1. diamond (C), point defect Ru_C, charge +1, spin 1/2, about D2d symmetry, nucleus: C with 4 C at 1.54 to 1.56 Å, 2.96 Å from the atom with the most spin, mean of 8 alike: PBEsol on HSE06 geometries (remark: another electronic state than HSE06's; not a gapped ground state in this method) isotropic ¹³C hyperfine coupling constant -0.66 MHz, dipolar ¹³C hyperfine coupling constant T (A∥ = a_iso + 2T) 0.24 MHz, net unpaired spin inside the atomic Voronoi polyhedron 0.002 electrons
2. 4H-SiC, fluorine at the carbon position adjacent to vanadium at the silicon position, 4H polytype, charge -1, spin 3/2, on the hexagonal site of Si and the quasi-cubic site of C, about Cs symmetry, nucleus: C with 3 Si at 1.84 to 1.85 Å and 1 V at 2.13 Å, 2.13 Å from the atom with the most spin, mean of 2 alike: HSE06 isotropic ¹³C hyperfine coupling constant -9.48 MHz, dipolar ¹³C hyperfine coupling constant T (A∥ = a_iso + 2T) -0.33 MHz, net unpaired spin inside the atomic Voronoi polyhedron 0.001 electrons, s-orbital spin population in the atom's PAW sphere -0.005 electrons, p-orbital spin population in the atom's PAW sphere -0.021 electrons